Compound	System	Theory	Remark	Result
SiMe3(NMe2) adsorbed on diamond(111), with one H on each top C atom	associative (non-dissociative) adsorption at 1.14 nm⁻²	rev-vdW-DF2//r²SCAN+rVV10	not checked against measurements	adsorption energy E_ads (negative = exothermic) -0.45 eV
CH3OH on PF3/Rh(111) at a precoverage of 3.0 PF3/nm²	supercell area of 1.01 nm²	r²SCAN+rVV10//rev-vdW-DF2	the same calculation in rev-vdW-DF2 missed its lab check on clean surfaces; the slab's lower magnetic state isn't used	E_ads (negative if bound) -0.95 eV; shift in adsorption energy vs. the clean surface (positive if weaker) -0.13 eV
SiH3CH3 adsorbed on Si-terminated tetragonal MoSi2(112) precovered with 3.6 (Cp) per nm²	supercell area of 1.65 nm²	optB88-vdW//rev-vdW-DF2	the same calculation in rev-vdW-DF2 missed its lab check on clean surfaces; the search may have missed a lower arrangement of the layer	E_ads (negative if bound) -0.41 eV
SiH2I2 on the Si-terminated (112) surface of tetragonal WSi2 bearing 4.8 CH3 species per nm²	supercell area of 1.24 nm²	optB88-vdW//rev-vdW-DF2	the same calculation in rev-vdW-DF2 missed its lab check on clean surfaces	E_ads (negative if bound) -0.45 eV; shift in adsorption energy vs. the clean surface (positive if weaker) 0.25 eV
AlF3 adsorbed on Al-terminated D023-ZrAl3(110)	-	rev-vdW-DF2	this method missed its lab check	E_ads (negative if bound) -2.29 eV; E_form (ref. Al(s), HF(g), H2(g)) -6.01 eV
acetylacetone (enol) adsorbed on bare tetragonal SrTiO3(001), TiO2-ended	associative (non-dissociative) adsorption at 0.83 nm⁻²	HSE06-D3//r²SCAN+rVV10	the real surface's reconstruction is left out; at best metastable, as a reacted form is lower in r2SCAN+rVV10	adsorption energy E_ads (negative = exothermic) -1.79 eV
SiH4 on Si-precovered (11.8 nm⁻²), Si-terminated TaSi2(10-12)	supercell area of 1.53 nm²	r²SCAN+rVV10//rev-vdW-DF2	the same calculation in rev-vdW-DF2 missed its lab check on clean surfaces	E_ads (negative if bound) -0.32 eV
SiH3CH3 on Co/Si-terminated CoSi(100) in the presence of preadsorbed PF3 (4.3 × 10¹⁴ cm⁻²)	supercell area of 1.17 nm²	RPBE//rev-vdW-DF2	the same calculation in rev-vdW-DF2 missed its lab check on clean surfaces	E_ads (negative if bound) -0.03 eV
WF6 adsorbed on the bare a-HfO2 surface (a = amorphous)	associative (non-dissociative) adsorption at 0.84 nm⁻²	ωB97M-V//r²SCAN+rVV10	not checked against measurements; one small patch, and a learned potential made the glass; at best metastable, as a reacted form is lower in r2SCAN+rVV10; a bond of the surface opens	adsorption energy E_ads (negative = exothermic) -2.80 eV
Si2H6/IrSi(011) (b < a < c setting, Si-terminated) with 8.9 Cl/nm² preadsorbed	supercell area of 1.57 nm²	r²SCAN+rVV10//rev-vdW-DF2	the same calculation in rev-vdW-DF2 missed its lab check on clean surfaces	E_ads (negative if bound) -0.30 eV
HCOOH adsorbed on the Mo(321) surface precovered with 5.4 × 10^14 I atoms/cm²	supercell area of 1.11 nm²	rev-vdW-DF2	this method missed its lab check on clean surfaces; the layer rearranges into a higher form than its reference, and a lower one may exist	E_ads (negative if bound) -0.52 eV; shift in adsorption energy vs. the clean surface (positive if weaker) 1.24 eV
CH3 adsorbed on Al-terminated γ-TiAl(110) precovered with 15.3 Al per nm²	1.37 nm² cell	r²SCAN+rVV10//rev-vdW-DF2	the same calculation in rev-vdW-DF2 missed its lab check on clean surfaces; the slab's lower magnetic state isn't used	E_ads (negative if bound) -2.62 eV; shift in adsorption energy vs. the clean surface (positive if weaker) -0.93 eV
N2 adsorbed on fluorinated bixbyite In2O3(111), with 3.4 bridging F per nm²	coverage 0.56 per nm², intact	r²SCAN+rVV10	not checked against measurements	adsorption energy E_ads (negative = exothermic) -0.27 eV
SiH4* on Mo3Si(110) (Si-terminated) with 5.9 I per nm² pre-adsorbed	supercell area of 1.35 nm²	r²SCAN+rVV10//rev-vdW-DF2	the same calculation in rev-vdW-DF2 missed its lab check on clean surfaces	E_ads (negative if bound) -0.17 eV
SiH4 adsorbed on the C6H6-precovered, Si-terminated C54-TiSi2(111) surface (1.7 C6H6/nm²)	supercell area of 1.82 nm²	RPBE//rev-vdW-DF2	the same calculation in rev-vdW-DF2 missed its lab check on clean surfaces; a pose with a barely broken bond is lower; an adsorbed state may be short-lived	E_ads (negative if bound) 0.07 eV
Al(acac)Cl2 adsorbed on Al-terminated Ni2Al3(10-11)	acac: acetylacetonate	rev-vdW-DF2	this method missed its lab check	E_ads (negative if bound) -2.85 eV; formation energy E_f with respect to solid aluminum and gaseous CH4, H2O, HCl and H2 -1.75 eV